First-principles data

Calculations on Sc3Co6CdIn2 (C2/m) with r2SCAN+rVV10 yield a density of states within about 0.4 eV of the Fermi level of 0.643 states/eV per atom.